First-principles data

Si$_{3}$C$_{2}$Sn [P3m1, No. 156], biaxially strained by +1.2% in the (0001) plane / r2SCAN / volume 16 Å³/atom
TaMoSe$_{4}$, sheet / PBEsol / density of states within about 0.2 eV of the Fermi level 0.603 states/eV per atom